{"formula": "FeReF6", "sg": "#12", "xc": "r²SCAN+U", "number of 3d electrons per iron atom in filled states": 6.1, "iron 3d band centre (filled states only, valence band top at zero) [eV]": -3.47, "number of 5d electrons per rhenium atom in filled states": 4.3, "rhenium 5d band centre (filled states only, valence band top at zero) [eV]": -3.78, "number of 2p electrons per fluorine atom in filled states": 5.6, "fluorine 2p band centre (filled states only, valence band top at zero) [eV]": -5.75}
{"formula": "SmCoSb2", "sg": "P4/nmm", "xc": "r2SCAN", "number of 5p electrons per antimony atom in filled states": 3.5, "occupied Sb 5p band center relative to the Fermi level [eV]": -3.28}
{"formula": "NbV6Mo5", "sg": "#65", "xc": "r2SCAN", "number of 4d electrons per niobium atom in filled states": 4.4, "occupied Nb 4d band center relative to the Fermi level [eV]": -1.91, "number of 3d electrons per vanadium atom in filled states": 3.9, "occupied V 3d band center relative to the Fermi level [eV]": -1.51, "number of 4d electrons per molybdenum atom in filled states": 5.4, "occupied Mo 4d band center relative to the Fermi level [eV]": -2.09}
{"formula": "Ti5SbP2", "sg": "#140", "xc": "r2SCAN", "number of 3p electrons per phosphorus atom in filled states": 3.8, "occupied P 3p band center relative to the Fermi level [eV]": -4.45}
{"formula": "Y4PdTe2Se", "sg": "#10", "xc": "r²SCAN+rVV10", "number of 4d electrons per yttrium atom in filled states": 2.1, "occupied Y 4d band center relative to the Fermi level [eV]": -2.86, "number of 4d electrons per palladium atom in filled states": 9.2, "occupied Pd 4d band center relative to the Fermi level [eV]": -3.63, "number of 5s electrons per tellurium atom in filled states": 1.6, "occupied Te 5s band center relative to the Fermi level [eV]": -12.45}
{"formula": "K2CoP4O12", "sg": "#9", "xc": "r²SCAN+U", "number of 2p electrons per oxygen atom in filled states": 5.0, "oxygen 2p band centre (filled states only, valence band top at zero) [eV]": -3.69}
{"formula": "C6H4N4S3", "sg": "#14", "xc": "r²SCAN+rVV10", "number of 2p electrons per carbon atom in filled states": 2.5, "carbon 2p band centre (filled states only, valence band top at zero) [eV]": -5.41, "number of 1s electrons per hydrogen atom in filled states": 0.6, "hydrogen 1s band centre (filled states only, valence band top at zero) [eV]": -6.07, "number of 2p electrons per nitrogen atom in filled states": 3.4, "nitrogen 2p band centre (filled states only, valence band top at zero) [eV]": -3.52}
{"formula": "Sc4Ru2CuAl", "sg": "#166", "xc": "r2SCAN", "number of 3d electrons per scandium atom in filled states": 1.9, "occupied Sc 3d band center relative to the Fermi level [eV]": -2.01, "number of 4d electrons per ruthenium atom in filled states": 7.5, "occupied Ru 4d band center relative to the Fermi level [eV]": -2.09, "number of 3d electrons per copper atom in filled states": 9.7, "occupied Cu 3d band center relative to the Fermi level [eV]": -3.45}
{"formula": "Rb2TlBiF6", "sg": "#14", "xc": "r2SCAN", "number of 6s electrons per bismuth atom in filled states": 1.8, "bismuth 6s band centre (filled states only, valence band top at zero) [eV]": -8.05, "number of 6p electrons per bismuth atom in filled states": 1.0, "bismuth 6p band centre (filled states only, valence band top at zero) [eV]": -4.69, "number of 2p electrons per fluorine atom in filled states": 5.7, "fluorine 2p band centre (filled states only, valence band top at zero) [eV]": -3.40}
{"formula": "Y4RuSn", "sg": "#15", "xc": "r2SCAN", "number of 5p electrons per tin atom in filled states": 3.3, "occupied Sn 5p band center relative to the Fermi level [eV]": -2.09}
{"formula": "Mg4RhPtGe2", "sg": "#187", "xc": "r2SCAN", "number of 4d electrons per rhodium atom in filled states": 8.7, "occupied Rh 4d band center relative to the Fermi level [eV]": -2.82, "number of 5d electrons per platinum atom in filled states": 9.2, "occupied Pt 5d band center relative to the Fermi level [eV]": -4.34, "number of 4s electrons per germanium atom in filled states": 1.6, "occupied Ge 4s band center relative to the Fermi level [eV]": -9.32}
{"formula": "Sc3FeSi3", "sg": "C2/m", "xc": "r2SCAN", "number of 3d electrons per scandium atom in filled states": 1.9, "occupied Sc 3d band center relative to the Fermi level [eV]": -1.83, "number of 3d electrons per iron atom in filled states": 6.9, "occupied Fe 3d band center relative to the Fermi level [eV]": -2.12, "number of 3p electrons per silicon atom in filled states": 3.2, "occupied Si 3p band center relative to the Fermi level [eV]": -3.11}
{"formula": "Sr8PdAg2", "sg": "C2/m", "xc": "r2SCAN", "number of 4d electrons per palladium atom in filled states": 9.7, "occupied Pd 4d band center relative to the Fermi level [eV]": -3.13, "number of 4d electrons per silver atom in filled states": 9.9, "occupied Ag 4d band center relative to the Fermi level [eV]": -5.09}
{"formula": "BaCaRh4", "sg": "#216", "xc": "r2SCAN", "number of 5p electrons per barium atom in filled states": 5.9, "occupied Ba 5p band center relative to the Fermi level [eV]": -12.68, "number of 4d electrons per rhodium atom in filled states": 8.5, "occupied Rh 4d band center relative to the Fermi level [eV]": -1.97}
{"formula": "WNi2Rh6", "sg": "#12", "xc": "r2SCAN", "number of 5d electrons per tungsten atom in filled states": 4.8, "occupied W 5d band center relative to the Fermi level [eV]": -3.52, "number of 3d electrons per nickel atom in filled states": 8.8, "occupied Ni 3d band center relative to the Fermi level [eV]": -1.93, "number of 4d electrons per rhodium atom in filled states": 8.2, "occupied Rh 4d band center relative to the Fermi level [eV]": -3.10}
{"formula": "ScZr2NiCu2Ga3", "sg": "#38", "xc": "r2SCAN", "number of 3d electrons per copper atom in filled states": 9.6, "occupied Cu 3d band center relative to the Fermi level [eV]": -3.55, "number of 4s electrons per gallium atom in filled states": 1.2, "occupied Ga 4s band center relative to the Fermi level [eV]": -6.79, "number of 4p electrons per gallium atom in filled states": 2.6, "occupied Ga 4p band center relative to the Fermi level [eV]": -2.87}
{"formula": "Sr3MgRh3", "sg": "#63", "xc": "r2SCAN", "number of 4d electrons per rhodium atom in filled states": 8.9, "occupied Rh 4d band center relative to the Fermi level [eV]": -1.68}
{"formula": "SrAu8Bi3", "sg": "#156", "xc": "r2SCAN", "number of 5d electrons per gold atom in filled states": 9.8, "occupied Au 5d band center relative to the Fermi level [eV]": -4.45, "number of 6s electrons per bismuth atom in filled states": 2.0, "occupied Bi 6s band center relative to the Fermi level [eV]": -10.98, "number of 6p electrons per bismuth atom in filled states": 3.3, "occupied Bi 6p band center relative to the Fermi level [eV]": -3.22}
{"formula": "La2PdCu6Al3", "sg": "P2/m", "xc": "r2SCAN", "number of 3d electrons per copper atom in filled states": 9.7, "occupied Cu 3d band center relative to the Fermi level [eV]": -3.24, "number of 3p electrons per aluminum atom in filled states": 2.5, "occupied Al 3p band center relative to the Fermi level [eV]": -3.09}
{"formula": "maleevite (BaSi2B2O8)", "xc": "r2SCAN", "number of 2p electrons per oxygen atom in filled states": 5.1, "oxygen 2p band centre (filled states only, valence band top at zero) [eV]": -2.86}
{"formula": "AuSbTe", "sg": "#14", "xc": "r²SCAN+rVV10", "number of 5d electrons per gold atom in filled states": 9.6, "occupied Au 5d band center relative to the Fermi level [eV]": -4.79, "number of 5s electrons per antimony atom in filled states": 1.8, "occupied Sb 5s band center relative to the Fermi level [eV]": -9.27, "number of 5p electrons per antimony atom in filled states": 3.1, "occupied Sb 5p band center relative to the Fermi level [eV]": -3.40}
{"formula": "La3BiTe6", "sg": "#36", "xc": "r²SCAN+rVV10", "number of 5s electrons per tellurium atom in filled states": 1.7, "tellurium 5s band centre (filled states only, valence band top at zero) [eV]": -10.28, "number of 5p electrons per tellurium atom in filled states": 4.5, "tellurium 5p band centre (filled states only, valence band top at zero) [eV]": -1.88}
{"formula": "Cs3MnI5", "sg": "I4/mcm", "xc": "r²SCAN+U+rVV10", "number of 5p electrons per cesium atom in filled states": 6.0, "cesium 5p band centre (filled states only, valence band top at zero) [eV]": -7.40, "number of 3d electrons per manganese atom in filled states": 5.3, "manganese 3d band centre (filled states only, valence band top at zero) [eV]": -3.64, "number of 5p electrons per iodine atom in filled states": 5.7, "iodine 5p band centre (filled states only, valence band top at zero) [eV]": -1.19}
{"formula": "TaVW", "sg": "Imma", "xc": "r2SCAN", "number of 5d electrons per tantalum atom in filled states": 3.9, "occupied Ta 5d band center relative to the Fermi level [eV]": -2.11, "number of 3d electrons per vanadium atom in filled states": 3.9, "occupied V 3d band center relative to the Fermi level [eV]": -1.81, "number of 5d electrons per tungsten atom in filled states": 5.1, "occupied W 5d band center relative to the Fermi level [eV]": -2.65}
{"formula": "ZnMnO(AsO4)", "sg": "#62", "xc": "r²SCAN+U", "number of 3d electrons per zinc atom in filled states": 9.9, "zinc 3d band centre (filled states only, valence band top at zero) [eV]": -5.40, "number of 3d electrons per manganese atom in filled states": 4.9, "manganese 3d band centre (filled states only, valence band top at zero) [eV]": -3.82, "number of 4s electrons per arsenic atom in filled states": 0.5, "arsenic 4s band centre (filled states only, valence band top at zero) [eV]": -10.13}
{"formula": "NbV5Mo6", "sg": "#71", "xc": "r2SCAN", "number of 4d electrons per niobium atom in filled states": 4.3, "occupied Nb 4d band center relative to the Fermi level [eV]": -2.31, "number of 3d electrons per vanadium atom in filled states": 3.9, "occupied V 3d band center relative to the Fermi level [eV]": -1.59, "number of 4d electrons per molybdenum atom in filled states": 5.3, "occupied Mo 4d band center relative to the Fermi level [eV]": -2.13}
{"formula": "LaPd2GeP", "sg": "I4mm", "xc": "r2SCAN", "number of 4s electrons per germanium atom in filled states": 1.3, "occupied Ge 4s band center relative to the Fermi level [eV]": -9.01, "number of 4p electrons per germanium atom in filled states": 2.8, "occupied Ge 4p band center relative to the Fermi level [eV]": -3.49, "number of 3p electrons per phosphorus atom in filled states": 3.6, "occupied P 3p band center relative to the Fermi level [eV]": -4.10}
{"formula": "MoPt2Au", "sg": "#123", "xc": "r2SCAN", "number of 4d electrons per molybdenum atom in filled states": 5.1, "occupied Mo 4d band center relative to the Fermi level [eV]": -3.16, "number of 5d electrons per platinum atom in filled states": 8.9, "occupied Pt 5d band center relative to the Fermi level [eV]": -3.74, "number of 5d electrons per gold atom in filled states": 9.7, "occupied Au 5d band center relative to the Fermi level [eV]": -4.21}
{"formula": "Y4CuZn2Ga", "sg": "#166", "xc": "r2SCAN", "number of 4d electrons per yttrium atom in filled states": 2.3, "occupied Y 4d band center relative to the Fermi level [eV]": -1.89, "number of 3d electrons per copper atom in filled states": 9.7, "occupied Cu 3d band center relative to the Fermi level [eV]": -3.05, "number of 3d electrons per zinc atom in filled states": 9.9, "occupied Zn 3d band center relative to the Fermi level [eV]": -7.31}
{"formula": "Ba2HfTiS6", "sg": "#166", "xc": "r2SCAN", "number of 5p electrons per barium atom in filled states": 6.0, "barium 5p band centre (filled states only, valence band top at zero) [eV]": -12.93, "number of 5d electrons per hafnium atom in filled states": 2.8, "number of 3d electrons per titanium atom in filled states": 2.6, "number of 3p electrons per sulfur atom in filled states": 4.9, "sulfur 3p band centre (filled states only, valence band top at zero) [eV]": -2.48}
{"formula": "H2TeO4", "sg": "P21/c", "xc": "r²SCAN+rVV10", "number of 2p electrons per oxygen atom in filled states": 5.0, "oxygen 2p band centre (filled states only, valence band top at zero) [eV]": -2.69}
{"formula": "Pd8Pt2Bi", "sg": "#12", "xc": "r2SCAN", "number of 6p electrons per bismuth atom in filled states": 2.9, "occupied Bi 6p band center relative to the Fermi level [eV]": -4.59}